Computed values

At the HSE06 hybrid DFT level, BrInPbS₂ (space group P2₁/m, #11) shows a theoretical Eg (monolayer) of 2.94 eV.

According to r2SCAN meta-GGA, a (110)-oriented O₇Sn₂Zn₃ surface (space group Cmc2₁, #36) (O termination above Zn) has an energy of occupied surface states above the valence band maximum of 0.72 eV and an isotropic surface stress f (tensile positive) of 0.5 N/m.

At the r2SCAN+rVV10 level, a (001)-oriented ordered GeSe₀.₇₅S₀.₂₅ surface (space group P1̄, #2) (Ge termination above Ge and 2 Se) shows a surface energy of 0.25 J m-2.

According to HSE06 hybrid DFT, Li on Zn's site next to Sn on Ga's site in InGaZnO4 (space group P2/m) (an ordered alloy) has a charge-state transition level (+/2+) referenced to the VBM of 0.02 eV, a charge-state transition level (+/2+) under the CBM of 2.97 eV, a charge-state transition level (0/+) referenced to the VBM of 0.19 eV and a charge-state transition level (0/+) under the CBM of 2.79 eV.

According to r2SCAN with HSE06 band edges, N vacancy in P4ON6 (space group Pnnm) (site 8h at 0.18 0.88 0.3, in equilibrium with the phases into which the crystal would decompose) (remark: further charges may be stable) has a formation energy for EF in the middle of the band gap of 1.98 eV.

At the DD-RSH-CAM level, interstitial H in CdZnTe2 (space group P-4m2) shows a charge-state transition level (−/+) referenced to the VBM of 1.26 eV and a charge-state transition level (−/+) under the CBM of 0.99 eV.

According to r2SCAN meta-GGA, the (100) surface of Cr2IrB2 (space group Pnnm) (ending in Cr over IrB2) has a local magnetic moment of the topmost Cr atoms of 3.41 Bohr magnetons.

At the HSE06 hybrid DFT level, H on O's site in alpha-quartz SiO2 (space group P3221) shows a ZPL for capture of a valence-band hole (initial charge state 0) of 5.01 eV, a relaxation energy E_rel (hole capture, initial charge 0) of 1.47 eV, a mean energy of the phonons coupled to hole capture by a centre of charge 0 of 84 meV, a classical energy barrier for hole capture by multiphonon emission at charge 0 of 2.14 eV, a luminescence peak if a centre of charge 0 captures a hole radiatively of 3.54 eV and a spectral width of the emission at T = 300 K (h⁺ capture, initial q = 0) of 0.86 eV.

According to HSE06 hybrid DFT, a (010)-oriented O₈Sc₂V₃ surface (space group P1̄, #2) (O termination above O and ScV, from the bulk band edges) has a conduction band minimum below the vacuum level of 2.90 eV.

According to r2SCAN with HSE06 band edges, interstitial Sr in SrMgF4 (space group Cmc21) (remark: further charges may be stable) has an unpaired electron number in the q = +2 state of 0.00, an unpaired electron number in the q = +1 state of 1 and an unpaired electron number in the q = 0 state of 0.00.

According to r2SCAN+rVV10, a (111)-oriented Ag₃TaTe₄ surface (space group P4̄3m, #215) (Ta termination above 4 Te, from the bulk band edges) has a conduction band minimum below the vacuum level of 3.14 eV.

According to r2SCAN meta-GGA, a (111)-oriented LaMgNi₄ surface (space group F4̄3m, #216) (Ni termination above La) has a vacuum work function of 3.33 eV.

At the r2SCAN with HSE06 band edges level, interstitial Cu in MgCN2 (space group P63/mmc) (in the growth that favours it most) (remark: further charges may be stable) shows a formation energy at the VBM for charge state +2 of 1.51 eV, a formation energy at the VBM for charge state +1 of 1.43 eV, a formation energy at the VBM for charge state 0 of 4.99 eV and a formation energy at the VBM for charge state -1 of 8.40 eV.

At the r2SCAN meta-GGA level, a dilute Ga solute in HfGe2 (space group Cmcm) (remark: it replaces Ge) shows a solution energy referenced to the solute chemical potential at saturation of -0.12 eV and a solute relaxation volume of -1.8 Å³ per solute atom.

At the r2SCAN meta-GGA level, a neutral C vacancy in CMn₃Zn (space group Pm3̄m, #221) (in the carbon-rich limit) shows a defect formation energy of 1.02 eV.

At the r2SCAN meta-GGA level, migration of the In interstitial in wurtzite AlN (triply positive) (remark: r2SCAN's barrier changed by +0.38 eV from the smaller supercell to the larger, so it may not be converged in the cell's size; In r2SCAN a form with the displaced host atom further from the guest, or the host further rearranged, lies up to 0.3 eV below the lowest compact form) shows a migration barrier in the (0 0 1) plane of 1.89 eV and an upper bound on the 3D migration barrier of 2.12 eV.

According to r2SCAN+rVV10 with HSE06 band edges, Se-site F in ordered W₀.₅Mo₀.₅SeS (space group P6̄m2, #187) (optimal growth conditions for forming the defect) has a formation energy for EF in the middle of the band gap of 1.15 eV.

According to r2SCAN meta-GGA, the (211) surface of DyMoB4 (space group Pbam) (ending in DyMoB4 over DyMoB4, from the bulk band edges) (remark: 4f levels left out) has an ionisation energy of 4.20 eV.

At the r2SCAN meta-GGA level, a (001)-oriented CuEu₂O₁₄S₂Te₂ surface (space group P1̄, #2) (Eu termination above O) shows a surface energy of 0.67 J m-2.

According to r2SCAN with HSE06 band edges, Pb-site Al in O₃PbRb₂ (space group Pnma, #62) (optimal growth conditions for forming the defect) has a formation energy for EF in the middle of the band gap of 1.81 eV.

At the r2SCAN meta-GGA level, the (111) surface of Cu2C3S3 (space group P-1) (ending in Cu over Cu2C6S6) shows a surface energy of 0.16 J m-2.

At the r2SCAN+rVV10 level, a random alloy of GaSbAs (As fraction 0.622) (space group F4̄3m, #216) shows a V/N of 24.6 Å³/atom.

According to r2SCAN meta-GGA, a (001)-oriented ClO₃SeTm surface (space group Pnma, #62) (Cl termination above O) has a surface energy of 0.80 J m-2.

At the r2SCAN+rVV10 level, a neutral In vacancy in CuAu-ordered In₀.₅Al₀.₅As (in the indium-rich limit) shows a ΔEf without atomic relaxation of 4.30 eV.

At the r2SCAN+rVV10 level, a (001)-oriented Ag₂HgSiTe₄ surface (space group I4̄2m, #121) (a half layer of Ag termination above 2 Te, from the bulk band edges) shows an ionisation energy of 4.75 eV.

According to r2SCAN+rVV10, H₂O₄U (space group Cmce, #64) has an energy cost of exfoliation per unit area (ΔE_exf) of 48.9 meV/Å^2, an exfoliation energy E_exf of 100 meV/atom, an ionization potential of the 2D sheet of 7.13 eV and an electron affinity of the monolayer of 4.80 eV.

According to HSE06 hybrid DFT, vacancy-assisted diffusion of substitutional C on N sites in β-N₄Si₃ (net charge 0) (remark: In r2SCAN a form with the empty site further from the guest, or the host further rearranged, lies up to 0.4 eV below the lowest compact form; The program warned of excitonic_instability at the lowest form or on the highest hop, so an electronic state may not be the lowest; At the highest saddle the closed shell isn't the lowest electronic state; this method missed its lab check) has an activation energy for migration at least along [0 0 1] of 5.19 eV.

At the r2SCAN meta-GGA level, a (112)-oriented AgSr₂Zn₇ surface (space group P4̄m2, #115) (2 Zn termination above Sr₂AgZn₃) shows a vacuum work function of 3.40 eV.

At the HSE06 hybrid DFT level, Cd-site Ag in zinc-blende CdTe shows a total magnetisation (charge state 0) of 1 Bohr magnetons and a total magnetisation (charge state -1) of 0 Bohr magnetons.

According to r2SCAN+rVV10, a (001)-oriented Ba₂Bi surface (space group I4/mmm, #139) (Ba termination above Bi) has an isotropic surface stress f (tensile positive) of 0.7 N/m.

According to r2SCAN with HSE06 band edges, Ba-site La in BaCu₆Ge₂S₈ (space group Pbcm, #57) (remark: further charges may be stable) has a charge-state transition level (−/+) referenced to the VBM of 1.65 eV and a charge-state transition level (−/+) under the CBM of 0.44 eV.

At the r2SCAN+rVV10 with HSE06 band edges level, a Se self-interstitial in BaGa₂Se₄ (space group Cccm, #66) shows a zero-phonon line for electron capture in charge state +2 of 1.51 eV, a reorganisation energy λ for electron capture by a centre of charge +2 of 0.71 eV, an average phonon energy for electron capture in charge state +2 of 15 meV, a Huang–Rhys factor (lower bound) for electron capture in the +2 charge state of 47.5, a classical ΔEb for nonradiative electron capture at charge +2 of 0.23 eV and a photoluminescence peak energy for radiative recombination of a conduction-band electron with the defect in charge state +2 of 0.80 eV.